GGA-PBE run on tetragonal Pb₂TiTaO₆ (#123) finished: volume = 13.2 Å³/atom
GGA-PBE run on monoclinic ordered Ge₀.₅Sn₀.₅O₂ (#4) finished: volume = 17.0 Å³/atom